Cu [Fm-3m], ordered substitutional alloy with W occupying 1/16 of the Cu sites, neutral Cu15W cell of symmetry Im-3m, in tension along [110], other stresses relaxed | r²SCAN | transverse strain (along [001], at 1% tensile strain) -0.9 % | transverse strain (along [001], at 2.5% tensile strain) -2.3 % | transverse strain (along [001], at 5% tensile strain) -4.9 % | transverse strain (along [001], at 6.2% tensile strain) -6.4 % | transverse strain (along [001], at 6.9% tensile strain) -7.2 % | transverse strain (along [001], at 7.5% tensile strain) -7.9 %
AlAs [F-43m], under a constant hydrostatic tension of 2 GPa, in tension along [100], other stresses relaxed, stress and strain counted from the hydrostatic state | r²SCAN | transverse strain (perpendicular to the load and to [010], at 30% tensile strain) -4.0 % | transverse strain (perpendicular to the load and to [010], at 32.5% tensile strain) -4.0 % | transverse strain (perpendicular to the load and to [010], at 35% tensile strain) -4.4 % | transverse strain (perpendicular to the load and to [010], at 37.5% tensile strain) -4.7 % | transverse strain (perpendicular to the load and to [010], at 40% tensile strain) -5.6 %
Ru [Fm-3m], under a constant hydrostatic pressure of 8 GPa, in tension along [100], other stresses relaxed, stress and strain counted from the hydrostatic state | r²SCAN (remark: past the first instability in r2SCAN) | transverse strain (perpendicular to the load and to [010], at 25% tensile strain) -5.6 % | transverse strain (perpendicular to the load and to [010], at 27.5% tensile strain) -6.0 % | transverse strain (perpendicular to the load and to [010], at 30% tensile strain) -6.5 % | transverse strain (perpendicular to the load and to [010], at 32.5% tensile strain) -6.9 %